Simulation summary

crystal & symmetry & functional & remark & heat of formation [eV/atom] \\
\hline
cubic magnesium scandium oxide Mg$_2$Sc$_6$O & Fm$\bar{3}$m & DFT-LDA & doubtful: it includes the strain energy of another functional's geometry & -0.74 \\
Pd6AuCu2Sn3 & Pmmm & r²SCAN+SOC & doubtful: it includes the strain energy of another functional's geometry & -0.35 \\
triclinic tantalum tungsten boride Ta$_3$WB$_4$ & P$\bar{1}$ & MACE-MPA-0 (machine-learned potential) & - & -0.73 \\
orthorhombic Ca$_2$In intermetallic & Cmc2$_1$ & optB88-vdW & doubtful: it includes the strain energy of another functional's geometry & -0.32 \\
LiAsO2 & P4/nmm & MACE-MPA-0+D3(BJ) (machine-learned potential) & - & -1.48 \\
trigonal GaAl$_3$PAs$_3$ & P3m1 & MS1 & - & -0.58 \\
V5MnOs4 & P4/mmm & MACE-MPA-0 (machine-learned potential) & - & -0.27 \\
AgNiS2 & P63/mmc & r2SCAN meta-GGA & - & -0.29 \\
trigonal cesium silver cobalt chloride Cs$_2$AgCoCl$_6$ & P$\bar{3}$m1 & r2SCAN meta-GGA & - & -1.41 \\
orthorhombic yttrium germanide YGe$_2$ & Cmcm & MACE-MPA-0 (machine-learned potential) & - & -0.64 \\
monoclinic CuSeF & C2/m & SevenNet-0 (machine-learned potential) & doubtful: it includes the strain energy of another functional's geometry & -0.60 \\
cubic vanadium silicide VSi & P2$_1$3 & r²SCAN+SOC & - & -0.45 \\